DFT results

Task: estimate the transition-state theory on r²SCAN+rVV10 result for (cyclopentadienyl)trimethoxohafnium adsorbed on hydroxylated monoclinic ZrO2(-111), with 4.5 bridging OH per nm² (1.33 nm² cell) (remark: not checked against measurements; includes a rearrangement of the surface).
Answer: Arrhenius activation energy E<sub>a</sub>,des for desorption of the intact molecule, T = 250 °C 3.44 eV, log10 of the pre-exponential factor for molecular desorption in s⁻¹ at 250 °C 23.8, decadic logarithm of the molecular desorption rate constant in s⁻¹ at 150 °C -17.1, decadic logarithm of the molecular desorption rate constant in s⁻¹ at 250 °C -9.3, decadic logarithm of the molecular desorption rate constant in s⁻¹ at 350 °C -4.0 and decadic logarithm of the molecular desorption rate constant in s⁻¹ at 450 °C -0.2

Q: What does transition-state theory on HSE06-D3(BJ)//r²SCAN+rVV10 give for WCl5 adsorbed on a full inhibitor layer of bis(dimethylamino)dimethylsilane (bound by SiMe2(NMe2)2 + H* → SiC4H12N* + C2H7N; 2.1 per nm²), less one molecule per cell, on amorphous SiO<sub>2</sub> surface bearing 4.1 OH groups per nm² (1.45 nm² surface unit cell) (remark: not checked against measurements; a better pose may have been missed; one patch of a glass that a learned potential made; the reference layer relaxed to a lower form; the slab has a lower form; with estimated vibrations)?
A: The Arrhenius activation energy E<sub>a</sub>,des for desorption of the intact molecule, T = 400 °C is 0.95 eV, the decadic logarithm of the molecular desorption rate constant in s⁻¹ at 250 °C is 8.4, the decadic logarithm of the molecular desorption rate constant in s⁻¹ at 400 °C is 10.5 and the decadic logarithm of the molecular desorption rate constant in s⁻¹ at 550 °C is 11.8.

Q: What does transition-state theory on optB88-vdW//r²SCAN+rVV10 give for tricarbonyl(trimethylenemethane)ruthenium adsorbed on a full inhibitor layer of benzotriazole (bound by benzotriazole + NH2* → C6H4N3* + NH3; 3.4 per nm²), less one molecule per cell, on amorphous Si<sub>3</sub>N<sub>4</sub> surface with 4.3 NH<sub>2</sub> nm⁻² and 4.3 NH nm⁻² (1.16 nm² surface unit cell) (remark: not checked against measurements; one patch of a glass that a learned potential made; the slab has a lower form; with estimated vibrations)?
A: The Arrhenius activation energy E<sub>a</sub>,des for desorption of the intact molecule, T = 250 °C is 0.82 eV, the decadic logarithm of the molecular desorption rate constant in s⁻¹ at 150 °C is 7.7, the decadic logarithm of the molecular desorption rate constant in s⁻¹ at 250 °C is 9.6 and the decadic logarithm of the molecular desorption rate constant in s⁻¹ at 350 °C is 10.9.

Q: What does transition-state theory on ωB97M-V//r²SCAN+rVV10 give for H2O adsorbed on a full inhibitor layer of (dimethylamino)trimethylsilane (bound by SiMe3(NMe2) + H* → SiC3H9* + C2H7N; 3.4 per nm²) on amorphous TiO<sub>2</sub> surface bearing 4.1 OH groups per nm² (1.46 nm² surface unit cell) (remark: r2SCAN+rVV10 missed its lab check on layers' densities and losses; one patch of a glass that a learned potential made)?
A: The Arrhenius activation energy E<sub>a</sub>,des for desorption of the intact molecule, T = 250 °C is 0.32 eV, the decadic logarithm of the molecular desorption rate constant in s⁻¹ at 150 °C is 11.3, the decadic logarithm of the molecular desorption rate constant in s⁻¹ at 250 °C is 12.0, the decadic logarithm of the molecular desorption rate constant in s⁻¹ at 350 °C is 12.5 and the decadic logarithm of the molecular desorption rate constant in s⁻¹ at 450 °C is 12.8.

Task: estimate the transition-state theory on rev-vdW-DF2//r²SCAN+rVV10 result for methoxo(methyl)bis(methylcyclopentadienyl)hafnium adsorbed on a full inhibitor layer of butylphosphonic acid (bound by BuPO3H2 + OH* → PC4H10O3* + H2O; 3.3 per nm²), less one molecule per cell, on amorphous HfO<sub>2</sub> surface bearing 6.7 OH groups per nm² (1.19 nm² surface unit cell) (remark: not checked against measurements; one patch of a glass that a learned potential made; with estimated vibrations).
Answer: Arrhenius activation energy E<sub>a</sub>,des for desorption of the intact molecule, T = 250 °C 1.04 eV, decadic logarithm of the molecular desorption rate constant in s⁻¹ at 150 °C 6.4, decadic logarithm of the molecular desorption rate constant in s⁻¹ at 250 °C 8.8 and decadic logarithm of the molecular desorption rate constant in s⁻¹ at 350 °C 10.4

Task: estimate the transition-state theory on optB88-vdW//r²SCAN+rVV10 result for Mo(C6H6)2 adsorbed on a full inhibitor layer of acetic acid (bound by AcOH → C2H3O* + O* + ½ H2; 3.9 per nm²) on Mo (110), bare (1.54 nm² surface unit cell) (remark: not checked against measurements; a structure isn't fully relaxed; with estimated vibrations).
Answer: Arrhenius activation energy E<sub>a</sub>,des for desorption of the intact molecule, T = 250 °C 1.21 eV, decadic logarithm of the molecular desorption rate constant in s⁻¹ at 150 °C 2.0, decadic logarithm of the molecular desorption rate constant in s⁻¹ at 250 °C 4.8 and decadic logarithm of the molecular desorption rate constant in s⁻¹ at 350 °C 6.6

Q: What does transition-state theory on HSE06-D3(BJ)//r²SCAN+rVV10 give for MoCl5 adsorbed on a full inhibitor layer of trichloro(propyl)silane (bound by Si(nPr)Cl3 + H* → SiC3H7Cl2* + HCl; 2.7 per nm²), less one molecule per cell, on amorphous Al<sub>2</sub>O<sub>3</sub> surface bearing 7.2 OH groups per nm² (1.11 nm² surface unit cell) (remark: not checked against measurements; one patch of a glass that a learned potential made; the slab has a lower form; with estimated vibrations)?
A: The Arrhenius activation energy E<sub>a</sub>,des for desorption of the intact molecule, T = 400 °C is 1.54 eV, the decadic logarithm of the molecular desorption rate constant in s⁻¹ at 250 °C is 3.5, the decadic logarithm of the molecular desorption rate constant in s⁻¹ at 400 °C is 6.9 and the decadic logarithm of the molecular desorption rate constant in s⁻¹ at 550 °C is 8.9.

Q: What does transition-state theory on rev-vdW-DF2//r²SCAN+rVV10 give for tricarbonyl(1,3-cyclohexadiene)ruthenium adsorbed on Ru (0001), bare (1.01 nm² surface unit cell) (remark: this method missed its lab check on desorption)?
A: The Arrhenius activation energy E<sub>a</sub>,des for desorption of the intact molecule, T = 250 °C is 3.57 eV, the decadic logarithm of the molecular desorption rate constant in s⁻¹ at 150 °C is -21.7, the decadic logarithm of the molecular desorption rate constant in s⁻¹ at 250 °C is -13.5, the decadic logarithm of the molecular desorption rate constant in s⁻¹ at 350 °C is -8.0 and the decadic logarithm of the molecular desorption rate constant in s⁻¹ at 450 °C is -4.1.

Task: estimate the transition-state theory on r²SCAN+rVV10 result for isopropoxodimethylaluminium adsorbed on a full inhibitor layer of bis(dimethylamino)dimethylsilane (bound by SiMe2(NMe2)2 → SiC4H12N* + C2H6N*; 1.3 per nm²), less one molecule per cell, on W (110), bare (1.48 nm² surface unit cell) (remark: not checked against measurements; with estimated vibrations).
Answer: Arrhenius activation energy E<sub>a</sub>,des for desorption of the intact molecule, T = 250 °C 2.74 eV, log10 of the pre-exponential factor for molecular desorption in s⁻¹ at 250 °C 19.9, decadic logarithm of the molecular desorption rate constant in s⁻¹ at 150 °C -12.8, decadic logarithm of the molecular desorption rate constant in s⁻¹ at 250 °C -6.5 and decadic logarithm of the molecular desorption rate constant in s⁻¹ at 350 °C -2.3

Task: estimate the transition-state theory on rev-vdW-DF2//r²SCAN+rVV10 result for bis(acetylacetonato)dicarbonylruthenium adsorbed on a-WO<sub>3</sub> surface (4.1 OH nm⁻²) representing the native oxide of tungsten (1.46 nm² surface unit cell) (remark: not checked against measurements; one patch of a glass that a learned potential made).
Answer: Arrhenius activation energy E<sub>a</sub>,des for desorption of the intact molecule, T = 250 °C 0.96 eV, decadic logarithm of the molecular desorption rate constant in s⁻¹ at 150 °C 8.9, decadic logarithm of the molecular desorption rate constant in s⁻¹ at 250 °C 11.1 and decadic logarithm of the molecular desorption rate constant in s⁻¹ at 350 °C 12.6

Task: estimate the transition-state theory on optB88-vdW//r²SCAN+rVV10 result for TaCl5 adsorbed on a full inhibitor layer of butanethiol (bound by BuSH → C4H9S* + ½ H2; 6.1 per nm²), less one molecule per cell, on bare Cu(111) (1.48 nm² cell) (remark: not checked against measurements; with estimated vibrations).
Answer: Arrhenius activation energy E<sub>a</sub>,des for desorption of the intact molecule, T = 400 °C 0.76 eV, decadic logarithm of the molecular desorption rate constant in s⁻¹ at 250 °C 9.3, decadic logarithm of the molecular desorption rate constant in s⁻¹ at 400 °C 11.0 and decadic logarithm of the molecular desorption rate constant in s⁻¹ at 550 °C 12.0

Task: estimate the transition-state theory on ωB97M-V//r²SCAN+rVV10 result for tetrakis(dimethylamido)hafnium adsorbed on amorphous InGaZnO4 with 6.9 OH per nm² (1.16 nm² cell) (remark: not checked against measurements; a lower, reacted state exists; one patch of a glass that a learned potential made; the slab has a lower form).
Answer: Arrhenius activation energy E<sub>a</sub>,des for desorption of the intact molecule, T = 250 °C 2.69 eV, decadic logarithm of the molecular desorption rate constant in s⁻¹ at 150 °C -9.1, decadic logarithm of the molecular desorption rate constant in s⁻¹ at 250 °C -2.9, decadic logarithm of the molecular desorption rate constant in s⁻¹ at 350 °C 1.2 and decadic logarithm of the molecular desorption rate constant in s⁻¹ at 450 °C 4.2

Q: What does transition-state theory on r²SCAN+rVV10 give for MoO2Cl2 adsorbed on a full inhibitor layer of acetylacetone (enol) (bound by Hacac → C5H7O2* + ½ H2; 2.4 per nm²), less one molecule per cell, on Pt (111), bare (1.67 nm² surface unit cell) (remark: not checked against measurements; with estimated vibrations)?
A: The Arrhenius activation energy E<sub>a</sub>,des for desorption of the intact molecule, T = 400 °C is 1.86 eV, the log10 of the pre-exponential factor for molecular desorption in s⁻¹ at 400 °C is 17.4, the decadic logarithm of the molecular desorption rate constant in s⁻¹ at 250 °C is -0.5, the decadic logarithm of the molecular desorption rate constant in s⁻¹ at 400 °C is 3.5 and the decadic logarithm of the molecular desorption rate constant in s⁻¹ at 550 °C is 6.0.

Task: estimate the transition-state theory on rev-vdW-DF2//r²SCAN+rVV10 result for bis(ethylcyclopentadienyl)ruthenium adsorbed on a full inhibitor layer of thiophene (bound by thiophene → C4H3S* + ½ H2; 3.9 per nm²), less one molecule per cell, on bare TiN(100) (1.78 nm² cell) (remark: not checked against measurements; with estimated vibrations).
Answer: Arrhenius activation energy E<sub>a</sub>,des for desorption of the intact molecule, T = 250 °C 0.89 eV, decadic logarithm of the molecular desorption rate constant in s⁻¹ at 150 °C 7.6, decadic logarithm of the molecular desorption rate constant in s⁻¹ at 250 °C 9.7 and decadic logarithm of the molecular desorption rate constant in s⁻¹ at 350 °C 11.0

Q: What does transition-state theory on optB88-vdW//r²SCAN+rVV10 give for MoOCl4 adsorbed on bare TiSi<sub>2</sub>(001) in the C54 phase (1.57 nm² surface unit cell) (remark: not checked against measurements; a lower, reacted state exists; the slab has a lower form)?
A: The Arrhenius activation energy E<sub>a</sub>,des for desorption of the intact molecule, T = 250 °C is 6.29 eV, the decadic logarithm of the molecular desorption rate constant in s⁻¹ at 150 °C is -56.3, the decadic logarithm of the molecular desorption rate constant in s⁻¹ at 250 °C is -41.9, the decadic logarithm of the molecular desorption rate constant in s⁻¹ at 350 °C is -32.2 and the decadic logarithm of the molecular desorption rate constant in s⁻¹ at 450 °C is -25.2.

Q: What does transition-state theory on optB88-vdW//r²SCAN+rVV10 give for SiH3Cl adsorbed on pristine Ge(100) with tilted dimers in a p(2×2) arrangement (1.28 nm² surface unit cell) (remark: not checked against measurements)?
A: The Arrhenius activation energy E<sub>a</sub>,des for desorption of the intact molecule, T = 250 °C is 0.37 eV, the decadic logarithm of the molecular desorption rate constant in s⁻¹ at 150 °C is 10.7, the decadic logarithm of the molecular desorption rate constant in s⁻¹ at 250 °C is 11.6, the decadic logarithm of the molecular desorption rate constant in s⁻¹ at 350 °C is 12.1 and the decadic logarithm of the molecular desorption rate constant in s⁻¹ at 450 °C is 12.5.

Task: estimate the transition-state theory on r²SCAN+rVV10 result for pyridine adsorbed on OH-terminated wz-CoO(0001), 5.7 bridge-bonded OH per nm², a model for cobalt's native oxide (1.40 nm² surface unit cell) (remark: not checked against measurements; includes a rearrangement of the surface).
Answer: Arrhenius activation energy E<sub>a</sub>,des for desorption of the intact molecule, T = 250 °C 1.12 eV, log10 of the pre-exponential factor for molecular desorption in s⁻¹ at 250 °C 16.8, decadic logarithm of the molecular desorption rate constant in s⁻¹ at 150 °C 3.5, decadic logarithm of the molecular desorption rate constant in s⁻¹ at 250 °C 6.0, decadic logarithm of the molecular desorption rate constant in s⁻¹ at 350 °C 7.7 and decadic logarithm of the molecular desorption rate constant in s⁻¹ at 450 °C 9.0

Q: What does transition-state theory on ωB97M-V//r²SCAN+rVV10 give for HfCl4 adsorbed on H/Si<sub>0.5</sub>Ge<sub>0.5</sub>(100)-(2×1) (two H per dimer, one on each atom) (1.22 nm² surface unit cell) (remark: not checked against measurements; one random arrangement of the alloy)?
A: The Arrhenius activation energy E<sub>a</sub>,des for desorption of the intact molecule, T = 250 °C is 0.52 eV, the decadic logarithm of the molecular desorption rate constant in s⁻¹ at 150 °C is 10.0, the decadic logarithm of the molecular desorption rate constant in s⁻¹ at 250 °C is 11.2, the decadic logarithm of the molecular desorption rate constant in s⁻¹ at 350 °C is 12.0 and the decadic logarithm of the molecular desorption rate constant in s⁻¹ at 450 °C is 12.6.

Q: What does transition-state theory on r²SCAN+rVV10 give for ethanol adsorbed on AlN(0001) with 0.75 ML NH<sub>2</sub> + 0.25 ML NH<sub>3</sub> on the surface Al atoms (1.00 nm² surface unit cell) (remark: not checked against measurements; the polar slab has an unscreened field)?
A: The Arrhenius activation energy E<sub>a</sub>,des for desorption of the intact molecule, T = 250 °C is 0.38 eV, the log10 of the pre-exponential factor for molecular desorption in s⁻¹ at 250 °C is 16.2, the decadic logarithm of the molecular desorption rate constant in s⁻¹ at 150 °C is 11.7 and the decadic logarithm of the molecular desorption rate constant in s⁻¹ at 250 °C is 12.6.

Q: What does transition-state theory on rev-vdW-DF2//r²SCAN+rVV10 give for MoOCl4 adsorbed on amorphous Si2N2O with 1.7 NH2, 3.4 OH and 3.4 NH per nm² (1.18 nm² cell) (remark: not checked against measurements; one patch of a glass that a learned potential made; the slab has a lower form)?
A: The Arrhenius activation energy E<sub>a</sub>,des for desorption of the intact molecule, T = 250 °C is 0.86 eV, the decadic logarithm of the molecular desorption rate constant in s⁻¹ at 150 °C is 6.9, the decadic logarithm of the molecular desorption rate constant in s⁻¹ at 250 °C is 8.9, the decadic logarithm of the molecular desorption rate constant in s⁻¹ at 350 °C is 10.2 and the decadic logarithm of the molecular desorption rate constant in s⁻¹ at 450 °C is 11.1.

Task: estimate the transition-state theory on rev-vdW-DF2//r²SCAN+rVV10 result for pyridine adsorbed on Cu<sub>2</sub>O(100) surface bearing 5.6 bridging OH groups per nm², representing the native oxide of copper (1.43 nm² surface unit cell) (remark: not checked against measurements).
Answer: Arrhenius activation energy E<sub>a</sub>,des for desorption of the intact molecule, T = 250 °C 0.55 eV, decadic logarithm of the molecular desorption rate constant in s⁻¹ at 150 °C 9.7, decadic logarithm of the molecular desorption rate constant in s⁻¹ at 250 °C 11.0, decadic logarithm of the molecular desorption rate constant in s⁻¹ at 350 °C 11.8 and decadic logarithm of the molecular desorption rate constant in s⁻¹ at 450 °C 12.4